CuInSn2 (P4/mmm), (110) surface, 6.8 Å film
functional: r²SCAN+SOC
calculated band gap: 0.0 eV

Sn2Ge3SeTe4 (Imm2), (100) surface, 8.4 Å film
functional: DFT-HSE06
remark: doubtful
calculated band gap: 0.7 eV